Calculated properties

r2SCAN predicts that Ca6HfO8 (space group Fm-3m) has a mean force-constant self-term for Ca of 147 N/m, a mean force-constant self-term for Hf of 399 N/m and a mean force-constant self-term for O of 149 N/m.